Computed values

Crystal; Symmetry; System; Theory; Remark; Result
4H-SiC; -; Co replacing C, site 2a at 0 0 0.19, in the growth that favours it most; r2SCAN with HSE06 band edges; -; "formation energy with Fermi level at valence band top (charge +3) 2.90 eV; formation energy with Fermi level at valence band top (charge +2) 2.82 eV; formation energy with Fermi level at valence band top (charge +1) 3.35 eV; formation energy with Fermi level at valence band top (charge 0) 5.73 eV; formation energy with Fermi level at valence band top (charge -1) 8.34 eV; formation energy with Fermi level at valence band top (charge -2) 12.04 eV"
(40-1) ordered GeSe0.2S0.8 surface; #12; terminated by Ge (out of 5 Ge) over SeS2 (out of SeS4), 4 Ge (out of 5 Ge) and SeS4 and, on the other side, terminated by Ge (out of 5 Ge) over 2 S (out of SeS4), 4 Ge (out of 5 Ge) and SeS4; r²SCAN; -; "mean surface energy 0.32 J/m²; mean tensile surface stress averaged over directions 0.6 N/m"
baddeleyite-type HfO2; -; Sn replacing Hf paired with N at an interstitial site; HSE06; "Sn_Hf–N_i(+5) may not be converged; shallow levels aren't counted"; highest stable charge 5 e
CaGa2O4 (calcium gallium oxide); #33; -; r2SCAN with HSE06 band edges; -; "p type limit above valence band 1.28 eV; n type limit below conduction band -0.16 eV"
BaNb8O14 (barium niobium oxide); #55; (100)-oriented surface, terminated by 3 O over O; r²SCAN; -; outer atoms move out from slab middle (O) -0.19 Å
SrCaNF; R3m; N vacancy; DD-RSH-CAM; further charges may be stable; "transition level above valence band (+3/+2) 0.79 eV; transition level below conduction band (+3/+2) 2.92 eV; transition level above valence band (+2/+1) 1.97 eV; transition level below conduction band (+2/+1) 1.74 eV; transition level above valence band (+1/0) 3.70 eV; transition level below conduction band (+1/0) 0.02 eV"
(110) ZnMg2SeS2 surface; #36; terminated by MgZnSeS over Mg2S2; r²SCAN; -; tensile surface stress averaged over directions 0.2 N/m
HfZrO4; Pc; Al on Hf's site next to La on Zr's site, an ordered alloy; HSE06; "Al_Hf–La_Zr(0) can rearrange into a lower defect; the host may rearrange around Al_Hf–La_Zr(0); Al_Hf–La_Zr can rearrange into a lower defect"; "metastable transition level above valence band (0/-1) 1.80 eV; metastable transition level below conduction band (0/-1) 3.78 eV"
AgZn2InTe4; I-42m; N on Te's site; DD-RSH-CAM; -; "transition level above valence band (0/-1) 0.05 eV; transition level below conduction band (0/-1) 1.84 eV"
Rh2CoSn; I4/mmm; (001) surface, ending in half a plane of CoSn over 2 Rh; r²SCAN; -; tensile surface stress averaged over directions 1.2 N/m
rutile GeO2; -; C replacing O; HSE06; further charges may be stable; "transition level above valence band (0/-1) 2.17 eV; transition level below conduction band (0/-1) 1.56 eV"
BN; #216; C replacing B paired with O replacing N; HSE06; -; "transition level above valence band (+2/+1) 1.85 eV; transition level below conduction band (+2/+1) 3.94 eV; transition level above valence band (+1/0) 4.15 eV; transition level below conduction band (+1/0) 1.64 eV; transition level above valence band (0/-1) 5.65 eV; transition level below conduction band (0/-1) 0.14 eV"